| formula | space group | system | theory | remark | result |
|---|---|---|---|---|---|
| gaseous YCl | - | name: yttrium monochloride | binary-encounter-Bethe (BEB) theory on G0W0 levels//ωB97X-D3(BJ) | not checked against measurements | electron-impact ionization rate coefficient (Maxwellian electrons, kT = 2 eV) 2.5e-15 m³/s; electron-impact ionization rate coefficient (Maxwellian electrons, kT = 3 eV) 1e-14 m³/s; electron-impact ionization rate coefficient (Maxwellian electrons, kT = 5 eV) 3.6e-14 m³/s; electron-impact ionization rate coefficient (Maxwellian electrons, kT = 10 eV) 1.1e-13 m³/s |
| Al7BN8 | Cm | interstitial Au, an ordered alloy | HSE06 | a lower state may be missing; spin-orbit coupling matters here, and is left out; less sure for a partly filled d or f shell; the host's gap may be too narrow; this method missed its lab check | transition level above valence band (+1/-1) 3.70 eV; transition level below conduction band (+1/-1) 1.34 eV |
| reaction Rh(acac)(cod)* → Rh(cyclo[CCH2CH2CHCHCH2CH2CH])(acac)* + H* on Rh(211) precovered with 1.1 acac per nm² | - | 1.78 nm² cell, acac: acetylacetonate, cod: 1,5-cyclooctadiene | harmonic transition-state theory on rev-vdW-DF2 | this method missed its lab check on clean surfaces' barriers; may be too fast, as any rise to the separated fragments isn't counted | log10 of the forward rate constant in s⁻¹ (200 °C) 11.1; log10 of the forward rate constant in s⁻¹ (300 °C) 11.4; log10 of the forward rate constant in s⁻¹ (400 °C) 11.7; log10 of the reaction probability per collision from the gas (300 °C, if the layer doesn't block it) 0.0 |
| In-Ga-Zn oxide (amorphous, 3:1:1 metal atomic ratio) | - | O atom (bonded to 3 In and 1 Ga; 3.54 Å from the defect) at an O vacancy holding one H (charge +1; as H on metal; the missing O was bonded to 4 In; nearest metals In at 2.1 Å, In at 2.2 Å, In at 2.6 Å, In at 2.6 Å and In at 3.7 Å) | r²SCAN | such values missed their lab check; a learned potential made the glass | quadrupole coupling C_Q of ¹⁷O 2.59 MHz; field-gradient asymmetry η 0.39 |
| 2H-AlN | - | point defect Tc_Al, charge -1, spin 5/2, about C3v symmetry, nucleus: Tc with 4 N at 2.14 to 2.15 Å, part of the defect and with the most spin | HSE06 | not checked against measurements | quadrupole coupling eQVzz/h of ⁹⁹Tc 1.96 MHz; field-gradient asymmetry η 0.00 |
| HfSiO4 | #141 | nearest-neighbor V_Hf–H_i pair, charge -1, atom: O with 1 O at 1.49 Å, 1 Si at 1.71 Å and 1 Hf at 2.36 Å, 2.3 Å from the defect | r2SCAN ΔSCF | such values missed their lab check; less sure, as charge may have moved towards the hole | core-level O 1s binding-energy shift (relative to the perfect crystal) 2.03 eV; final-state (screening) part of the O 1s shift (relative to the perfect crystal) -0.27 eV |
| the aqueous cleavage of the Si-H bond of Si(OH)-H on an edge of a ten-atom cage cut from silicon and capped with H, as on a (100) face (a cluster model of silicon) by NH2O⁻ | - | 3 further explicit waters, etchant at 1 mol/L, associative path | ωB97M-V/SMD//B3LYP-D4 | this method missed its lab check | Gibbs energy barrier at 25 °C (largest rise from the reactants or any minimum reached first) 52.1 kJ/mol; log10 of the Eyring rate per bond in s⁻¹ (25 °C, 1 mol/L of etchant) 3.7; log10 of the second-order Eyring rate constant per bond in L mol⁻¹ s⁻¹ (25 °C, dilute limit) 7.4 |
| Mn replacing Si at the Σ = 3 (112)[1-10] symmetrical tilt grain boundary in C1 (fluorite) CoSi2 | - | solute coverage of 0.96 nm⁻² | PBEsol + Landauer transport | the same calculation in r2SCAN missed its lab check on pure metals' clean boundaries; what a magnetic solute adds depends strongly on the functional; may not be converged | specific resistance added to the clean boundary's 0.12 fΩ m²; specific resistance 1.72 fΩ m²; mean electron reflection probability 58.5 %; Landauer conductance per area 0.3392 ×10¹⁵ S/m² |